Computed values

compound & symmetry & functional & remark & heat of formation [eV atom⁻¹] \\
\hline
tetragonal IrCuGa₄ & P4/mmm, No. 123 & HSE06 & - & -0.28 \\
monoclinic KTlLi₃I₅ & Cm, No. 8 & LAK & doubtful: it includes the strain energy of another functional's geometry & -1.45 \\
tetragonal Ti₃Ni & P4/mmm, No. 123 & LDA & doubtful: it includes the strain energy of another functional's geometry & -0.21 \\
PdAuO2 & P63/mmc & PBEsol & - & 0.11 \\
orthorhombic Rh₃Al₅ & Cmm2, No. 35 & PBEsol & - & -0.66 \\
monoclinic CdCu₂GeTeSe₃ & Cm, No. 8 & PBEsol & - & -0.26 \\
rhombohedral KHCl₂ & R3̄m, No. 166 & HSE06 & - & -1.31 \\
trigonal Ge₂P₂Te₅ & P3̄m1, No. 164 & BEEF-vdW & - & 0.11 \\